Simulation summary

compound & system & functional & remark & mean W-O nearest-neighbour distance for bonds between added atoms and the substrate [Å] \\
\hline
bcc W(100) with one adsorbed O atom per cell & 161 Å² surface cell & DFT-r2SCAN & the bare face reconstructs in this cell & 1.93 \\